DFT results

AgHgSbO4 (I-4) / r²SCAN / mean atomic volume 17 Å^3/atom
TiSnO4 (#119) / PBEsol / mean atomic volume 13 Å^3/atom